## BaMo2O2(P2O7)2 (P21/c)
HSE06 results
calculated least direct gap: 3.24 eV

## Na3LiBr4 (Cmmm)
HSE06 results
calculated least direct gap: 5.61 eV
calculated band gap with spin-orbit coupling: 5.42 eV
calculated least direct gap with spin-orbit coupling: 5.42 eV